Calculated properties

Q: What does a mean-field microkinetic model on rev-vdW-DF2 (worse than guessing on published processes) give for thermal ALD of Ni2Al3 on Al-terminated Ni2Al3(10-11) from NiCp2, then Al(CH3)3 (doses: 10 Pa for 2 s then 100 Pa for 10 s, with 5 s purges) (remark: this model missed its lab check; the model has no sink for the precursor's carbon, so any that stays limits growth; no growth of Ni2Al3, with solid C favoured; that may be false, as this functional puts deposition too far uphill; not yet steady)?
A: The net Al growth per cycle at 300 °C is 0.024 atoms/nm² and the net Ni growth per cycle at 300 °C is 0.00 atoms/nm².

Q: What does a mean-field microkinetic model on optB88-vdW//rev-vdW-DF2 (worse than guessing on published processes) give for thermal ALD of NiAl on Al/Ni-terminated NiAl(110) from Ni(iPr-amd)2, then Al(CH3CH(CH2)CH3)3 (doses: 10 Pa for 2 s then 100 Pa for 10 s, with 5 s purges, iPr-amd: N,N'-diisopropylacetamidinate) (remark: this model missed its lab check; the precursor already loosens a ligand as it lands; the model has no sink for the precursor's carbon, so any that stays limits growth; the cycles deposit an excess of the co-reactant's metal, with solid AlN favoured; the co-reactant alone keeps depositing its own metal; not yet steady)?
A: The net Al growth per cycle at 400 °C is 240 atoms/nm² and the net Ni growth per cycle at 400 °C is 0.00 atoms/nm².